First-principles data

1. BeZn3S4 (beryllium zinc sulfide) (P-4m2, #115): HSE06 hybrid DFT calculated smallest valence-to-conduction band gap at the same k-point 3.886 eV
2. MgZn2S2Se (P3m1, #156), on the lattice of CdZn2S2Se: HSEsol calculated smallest valence-to-conduction band gap at the same k-point 2.525 eV
3. YAl2N3 (yttrium aluminum nitride) (Cmc2_1, #36): GLLB-SC calculated smallest valence-to-conduction band gap at the same k-point 4.606 eV
4. Sc3Al2N5 (scandium aluminum nitride) (I4/mmm, #139): HSE06 hybrid DFT calculated smallest valence-to-conduction band gap at the same k-point 1.333 eV
5. Bi2Sb2SSeTe4 (Cm), +2% uniaxial strain along [001]: r²SCAN+D3(BJ) calculated smallest valence-to-conduction band gap at the same k-point 0.523 eV
6. Mg2HgO3 (magnesium mercury oxide) (P4_2/mmc, #131): PBEsol+D3(BJ) calculated smallest valence-to-conduction band gap at the same k-point 0.630 eV
7. Cs3KLi2P2 (cesium potassium lithium phosphide) (Pm, #6), +3.38% shear strain between [001] and [010]: DFT (PBEsol) calculated smallest valence-to-conduction band gap at the same k-point 1.041 eV
8. SrCO3 (C2/m, #12), on the lattice of BaCO3: HSE06 hybrid DFT calculated smallest valence-to-conduction band gap at the same k-point 5.482 eV
9. CsKPdCl4 (cesium potassium palladium chloride) (Pmmm, #47), +3% biaxial strain in the (001) plane: HSE06 hybrid DFT calculated smallest valence-to-conduction band gap at the same k-point 3.284 eV
10. CdHgZn2Se4 (cadmium mercury zinc selenide) (R3m, #160): HISS calculated smallest valence-to-conduction band gap at the same k-point 1.355 eV
11. SO2 (P2_12_12_1, #19), +1.5% shear strain between [001] and [010]: rVV10 calculated smallest valence-to-conduction band gap at the same k-point 2.791 eV
12. InGa5Sb6 (indium gallium antimonide) (P3m1, #156): r²SCANh calculated smallest valence-to-conduction band gap at the same k-point 0.510 eV
13. Cd4Zn3S5Te2 (R3m, #160), at 3 GPa: HISS calculated smallest valence-to-conduction band gap at the same k-point 0.787 eV
14. AcKSe2 (actinium potassium selenide) (R-3m, #166), on the lattice of AcTlSe2: DFT (PBEsol) calculated smallest valence-to-conduction band gap at the same k-point 2.562 eV
15. tetragonal KN3, -3% uniaxial strain along [100], other dimensions held: evGW0@PBEsol calculated smallest valence-to-conduction band gap at the same k-point 7.591 eV
16. MgSb2 (magnesium antimonide) (Pna2_1, #33): r2SCAN meta-GGA calculated smallest valence-to-conduction band gap at the same k-point 1.467 eV
17. SrS2 (strontium sulfide) (I4/mcm, #140), at 3 GPa: DFT (PBEsol) calculated smallest valence-to-conduction band gap at the same k-point 1.761 eV
18. Pb3Sn3SeS5 (Cm, #8), -1.5% biaxial strain in the (100) plane: DFT-LDA (remark: doubtful: the gap is so narrow that the bands may be crossed or inverted) calculated smallest valence-to-conduction band gap at the same k-point 0.386 eV
19. chalcopyrite ZnSnN2 (I-42d, #122), at 7.5 GPa: GW (G0W0@r²SCAN) calculated smallest valence-to-conduction band gap at the same k-point 1.118 eV
20. zinc-blende CdS (F-43m): HSE06 hybrid DFT calculated smallest valence-to-conduction band gap at the same k-point 2.095 eV [lab value: band gap = 2.4 eV (zincblende, 300 K, direct)]
21. rock-salt ZnO (Fm-3m): DFT (PBEsol) calculated smallest valence-to-conduction band gap at the same k-point 2.216 eV [lab value: ZnO (P63mc): band gap = 3.25 eV]
22. Zn4SSe2Te (R3m, #160): optB88-vdW calculated smallest valence-to-conduction band gap at the same k-point 0.291 eV
23. Sn2O3 (tin oxide) (C2/m, #12), -2% biaxial strain in the (001) plane: GW (G0W0@PBEsol) calculated smallest valence-to-conduction band gap at the same k-point 2.757 eV
24. Al5PAs4 (I-4, #82): evGW0@PBEsol calculated smallest valence-to-conduction band gap at the same k-point 2.489 eV